Calculated properties

NF3·3HF (P1) / r²SCAN+rVV10 / magnetic moment 0.00 μB per atom
ordered CdTe0.5S0.5 (No. 122) / r2SCAN / magnetic moment 0.00 μB per atom
CrCuPbS3 (No. 63) / r²SCAN+rVV10 / magnetic moment 0.50 μB per atom
CaFeO3 (Pnma) / r2SCAN (remark: the magnetic order is undecided) / magnetic moment 0.00 μB per atom
FeCaBaN2 (No. 12) / r2SCAN / magnetic moment 0.00 μB per atom
Ni3LiO4 (No. 221) / r²SCAN+U (remark: the magnetic order is undecided) / magnetic moment 0.21 μB per atom
RhAsTe (P213) / r2SCAN / magnetic moment 0.00 μB per atom
Be15ZnO16 (No. 160) / r2SCAN / magnetic moment 0.00 μB per atom
mercury indium sulfide (HgIn2S4) (No. 166) / HSE06+D3 / magnetic moment 0.00 μB per atom
LiGe3N4 (No. 44) / r²SCAN+rVV10 / magnetic moment 0.00 μB per atom
Ga6W7P6O24Te14 (No. 143) / HSE06+D3 / magnetic moment 0.00 μB per atom
aluminum vanadate (AlVO4) (No. 152) / r²SCAN+U / magnetic moment 0.00 μB per atom
CdZnIn4Sn2As8 (C2) / rev-vdW-DF2 / magnetic moment 0.00 μB per atom
Sn3HgSbAs (No. 11) / r²SCAN+rVV10 / magnetic moment 0.00 μB per atom
Al4RuMo2B2 (No. 59) / r2SCAN / magnetic moment 0.00 μB per atom
V3Nb6O11 (No. 12) / r²SCAN+U / magnetic moment 0.00 μB per atom